Calculated properties

According to MACE-MPA-0 (machine-learned potential), a neutral Sn vacancy defect (Vac_Sn) (next to 2 Ge and 2 Si) in Ge2Si4Sn (Imm2) (28-atom cell, chemical potentials of the pure elements) has an E_f of 1.8 eV. According to r²SCAN, a neutral Al vacancy (next to 8 Al, 2 Cu and 2 Ta) in TaCuAl6 (P4/mmm) (32-atom cell, from the pure elements) has an E_f of 0.6 eV. At the HSE level, a neutral La vacancy in LaPtAlSi2 (I4mm) (45-atom cell, from the pure elements) (remark: doubtful: it includes the strain energy of another functional's geometry) shows an E_f of 4.3 eV. According to HSE, a neutral Te vacancy defect (Vac_Te) (next to 4 Zn) in ordered Mg0.25Zn0.75Se0.25Te0.75 (Pmm2) (32-atom cell, chemical potentials of the pure elements) has an E_f of 3.4 eV. At the GGA-PBEsol level, a neutral Zr-on-Hf antisite (Zr_Hf) (site 2 of 4) in ordered Hf0.8Zr0.2S0.2Se1.8 (P3m1) (45-atom cell, chemical potentials of the pure elements) (remark: doubtful: it includes the strain energy of another functional's geometry) shows an E_f of 0.0 eV. At the r²SCAN level, a neutral Mn-on-Ta antisite (Mn_Ta) in MnTa3 (Pm-3n) (Mn-rich case, periodic cell with 32 atoms) shows an E_f of 0.8 eV. According to SOGGA, a neutral S-on-Sb antisite (S_Sb) (site 2 of 2) in a sheet of Sb2S3 (antimony trisulfide) (S-rich case, periodic cell with 30 atoms) (remark: doubtful: it includes the strain energy of another functional's geometry) has an E_f of 1.5 eV. According to r²SCAN, a neutral Y-on-Ag antisite (Y_Ag) in AgAlY (P-6m2) (36-atom cell, chemical potentials of the pure elements) has an E_f of 1.7 eV. At the HSE level, a neutral Al vacancy defect (Vac_Al) in Al2B5N7 (Cm) (70-atom cell, chemical potentials of the pure elements) (remark: doubtful: it includes the strain energy of another functional's geometry) shows an E_f of 8.7 eV. According to r²SCAN, a neutral Ni vacancy defect (Vac_Ni) in CCoMgNi2 (P4/mmm) (30-atom cell, chemical potentials of the pure elements) (remark: doubtful: it includes the strain energy of another functional's geometry) has an E_f of 0.6 eV. According to r2SCAN+rVV10, a neutral In-on-Ga antisite (In_Ga) (10-fold site) in Ag6Ga8In (R-3) (30-atom cell, chemical potentials of the pure elements) (remark: doubtful: it includes the strain energy of another functional's geometry) has an E_f of 0.1 eV. At the r²SCAN level, a neutral S self-interstitial (S_i) in S2SeY3 (P-3m1) (24-atom cell, chemical potentials of the pure elements) shows an E_f of 1.3 eV. According to LDA, a neutral N vacancy defect (Vac_N) (next to 2 Hf and 4 Ti) in C2HfN3Ti4 (C2/m) (30-atom cell, chemical potentials of the pure elements) (remark: doubtful: it includes the strain energy of another functional's geometry) has an E_f of 3.5 eV. According to r²SCAN, a neutral Ag-on-Mg antisite in MgAg5Zn (P4/mmm) (28-atom cell, from the pure elements) has an E_f of 0.5 eV. According to r²SCAN, a neutral Cl vacancy in KICl2 (C2/c) (32-atom cell, from the pure elements) (remark: doubtful: it includes the strain energy of another functional's geometry) has an E_f of 1.7 eV. According to GGA-PBEsol, a neutral Sn-on-Ga antisite in La5Ga2Sn (I4/mcm) (32-atom cell, from the pure elements) has an E_f of -0.8 eV. According to PET-OMat-S (machine-learned potential), neutral C at an interstitial site (C_i) in Ag9BiIn2 (P4/mmm) (24-atom cell, chemical potentials of the pure elements) has an E_f of 3.7 eV. At the BEEF-vdW level, a neutral Mo-on-Ta antisite (Mo_Ta) (next to 2 Mo and 6 W) in Mo2Ta3W3 (P-1) (32-atom cell, chemical potentials of the pure elements) (remark: doubtful: it includes the strain energy of another functional's geometry) shows an E_f of 0.1 eV. At the rev-vdW-DF2 level, a neutral Ir vacancy defect (Vac_Ir) (4-fold site) in AgGe4Ir3Sr2 (C222) (30-atom cell, chemical potentials of the pure elements) (remark: doubtful: it includes the strain energy of another functional's geometry) shows an E_f of 0.4 eV. At the SevenNet-l3i5 (machine-learned potential) level, neutral O at an interstitial site (O_i) in sudovikovite (platinum diselenide) (Se-rich case, periodic cell with 27 atoms) (remark: doubtful: it includes the strain energy of another functional's geometry) shows an E_f of 0.3 eV. At the MACE-MPA-0 (machine-learned potential) level, a neutral Zn vacancy defect (Vac_Zn) (site 2 of 2) in Cd3Se7Zn4 (R3) (42-atom cell, chemical potentials of the pure elements) shows an E_f of 1.9 eV. According to BEEF-vdW, a neutral B interstitial in Ca2Ir3PdGe4 (P-4m2) (30-atom cell, from the pure elements) (remark: doubtful: it includes the strain energy of another functional's geometry) has an E_f of 1.4 eV. At the GGA-PBEsol level, a neutral Se-on-Sn antisite (Se_Sn) (next to 2 S, 2 Se and 2 Te) in ordered SnS0.5Se0.5Te (C2/m) (36-atom cell, chemical potentials of the pure elements) shows an E_f of 1.4 eV. At the PET-MAD-S 1.6 (machine-learned potential) level, a neutral Zn vacancy defect (Vac_Zn) in BaNi3Zn2 (P6/mmm) (36-atom cell, chemical potentials of the pure elements) shows an E_f of 1.5 eV. At the r²SCAN level, a neutral Ni self-interstitial (Ni_i) in Al2CuHf2Ni3 (P3m1) (32-atom cell, chemical potentials of the pure elements) shows an E_f of 0.3 eV. According to r2SCAN+rVV10, a neutral Zn vacancy in Pt5ZnAl2 (Cmmm) (32-atom cell, from the pure elements) has an E_f of 2.1 eV. According to r2SCAN+D4+SOC, a neutral Ga-on-Si antisite (Ga_Si) in Ba2Ga3Si (Fmmm) (24-atom cell, chemical potentials of the pure elements) has an E_f of 0.1 eV. According to HSE, a neutral Ga vacancy defect (Vac_Ga) (5-fold site) in Ga3Ni4SiY2 (P-4m2) (30-atom cell, chemical potentials of the pure elements) (remark: doubtful: it includes the strain energy of another functional's geometry) has an E_f of 2.6 eV. At the r²SCAN level, a neutral Sr vacancy (site 2 of 2) in Sr3GeSe4 (Pmn21) (32-atom cell, from the pure elements) shows an E_f of 5.9 eV. At the SevenNet-l3i5 (machine-learned potential) level, neutral H at an interstitial site (H_i) in HfGeO4 (hafnium germanate) (I41/amd) (36-atom cell, chemical potentials of the pure elements) shows an E_f of 0.6 eV. At the HSE level, a neutral Pb-on-Te antisite (Pb_Te) (site 3 of 3) in Pb3S2Te3Zn2 (Cm) (30-atom cell, chemical potentials of the pure elements) shows an E_f of 2.1 eV. According to MACE-MPA-0 (machine-learned potential), a neutral Y-on-Ba antisite (Y_Ba) (site 1 of 2) in Ba3O9Sb2Y (P-3m1) (30-atom cell, chemical potentials of the pure elements) (remark: doubtful: the cell's symmetry or starting geometry may have kept it from a lower structure) has an E_f of 1.7 eV.